Calculated properties

[DFT-r2SCAN] zirconium platinum germanide ZrPtGe in F-43m: total (electronic + ionic) dielectric constant = 19.5
[r2SCAN and r2SCAN+rVV10] KYGeS4 in P2_1: total (electronic + ionic) dielectric constant = 9.4
[DFT-r2SCAN] Ho2(C2O4)(HPO3)2·4H2O in P-1: total (electronic + ionic) dielectric constant = 6.1
[r2SCAN and r2SCAN+rVV10] Cs2SiS3 in C2/m: total (electronic + ionic) dielectric constant = 6.7
[DFT-r2SCAN] LiSr2Al(CN2)4 in C2/c: total (electronic + ionic) dielectric constant = 11.3
[r2SCAN and r2SCAN+rVV10] strontium selenide Sr2Se3 in C2/c: total (electronic + ionic) dielectric constant = 16.6
[DFT-r2SCAN] magnesium tin oxide Mg2Sn3O8 in C2/m: total (electronic + ionic) dielectric constant = 9.0
[DFT-r2SCAN] KNaNbOF5 in Pna2_1: total (electronic + ionic) dielectric constant = 5.6
[DFT-r2SCAN] BaB4O7 in Pmn2_1: total (electronic + ionic) dielectric constant = 9.0
[r2SCAN+U and HSE06] MgNi2F6 in P-31m: total (electronic + ionic) dielectric constant = 5.2
[DFT-r2SCAN] strontium palladium fluoride SrPdF6 in R-3: total (electronic + ionic) dielectric constant = 5.4
[DFT-r2SCAN] Ba3AlHO4 in Pnma: total (electronic + ionic) dielectric constant = 15.5
[DFT-r2SCAN] lithium gallium rhodium oxide LiGaRh4O8 in F-43m: total (electronic + ionic) dielectric constant = 10.0
[r2SCAN and r2SCAN+rVV10] Cd(H2PO2)2 in C2/c: total (electronic + ionic) dielectric constant = 5.7
[r2SCAN and r2SCAN+rVV10] chromium titanium oxide Cr2TiO8 in C2/c: total (electronic + ionic) dielectric constant = 12.0
[DFT-r2SCAN] Nb3Sb(PO4)6 in R3: total (electronic + ionic) dielectric constant = 13.5